DFT results

Calculations on CH$_{2}$OH(ads) → CH$_{2}$(ads) + OH(ads) on Ru(10$\bar{1}$1) with rev-vdW-DF2 yield a C-O distance in the transition state (breaking bond) of 1.86 Å, a magnitude of the transition state's imaginary frequency (rigid slab) of 419 cm-1, a net Bader charge on the adsorbate in the transition state of -0.52 e and a zero-point correction to the forward barrier of -0.10 eV. Calculations on the reaction CH3CCC(CH3)O* → CH3CCCCH3* + O* on Mo(110) with rev-vdW-DF2 yield a C-O distance in the transition state (breaking bond) of 1.80 Å, a magnitude of the transition state's imaginary frequency (rigid slab) of 407 cm-1, a net Bader charge on the adsorbate in the transition state of -1.89 e and a zero-point correction to the forward barrier of -0.05 eV.